With rev-vdW-DF2, we obtain for the band of the antisymmetric N-C stretch of CH3 bonded to N (the highest in wavenumber of 3 such; one mode per cell) at the reacting site after the step Hf-O-H* + SiH(NMe2)3 → Hf-O-SiH(NMe2)2* + HNMe2 (earlier: HfCl4 binds at O-H and loses Cl as HCl, then H2O replaces the grafted group's Cl with OH, releasing HCl (three times)) on (101)-oriented alpha-cristobalite SiO2 with 4.9 Q3 Si-OH surface sites per nm² (slab model with a cell area of 1.6 nm²) (remark: not checked against measurements; the product may have lower forms) an infrared intensity (per cell, field normal to the surface) of 59 km/mol.